{"compound": "orthorhombic La2CdO4", "space_group": "Pnma, No. 62", "method": "r2SCAN, harmonic", "r2SCAN wavenumber of the lowest Γ-point optical phonon (negative when imaginary) [1/cm]": 41, "highest Γ-point phonon frequency without LO-TO splitting (r2SCAN) [1/cm]": 616, "lowest cell-doubling phonon frequency (r2SCAN, negative if imaginary) [1/cm]": 26, "phonon ω_min (r2SCAN, negative if imaginary, else 0) [1/cm]": 0, "ω_max (r2SCAN) [1/cm]": 633, "average phonon frequency ⟨ω⟩ calculated with r2SCAN [1/cm]": 254}
{"compound": "Ag2SiTe3", "space_group": "Imm2", "method": "r2SCAN+rVV10, harmonic", "r2SCAN wavenumber of the lowest Γ-point optical phonon (negative when imaginary) [1/cm]": 16, "highest Γ-point phonon frequency without LO-TO splitting (r2SCAN) [1/cm]": 366, "lowest cell-doubling phonon frequency (r2SCAN, negative if imaginary) [1/cm]": 16, "phonon ω_min (r2SCAN, negative if imaginary, else 0) [1/cm]": 0, "ω_max (r2SCAN) [1/cm]": 378, "average phonon frequency ⟨ω⟩ calculated with r2SCAN [1/cm]": 127}
{"compound": "cubic BaSr7Ti8O24", "space_group": "Pm-3m, No. 221", "method": "r2SCAN, harmonic", "r2SCAN wavenumber of the lowest Γ-point optical phonon (negative when imaginary) [1/cm]": -107, "highest Γ-point phonon frequency without LO-TO splitting (r2SCAN) [1/cm]": 830, "lowest cell-doubling phonon frequency (r2SCAN, negative if imaginary) [1/cm]": -58, "phonon ω_min (r2SCAN, negative if imaginary, else 0) [1/cm]": -107, "ω_max (r2SCAN) [1/cm]": 830}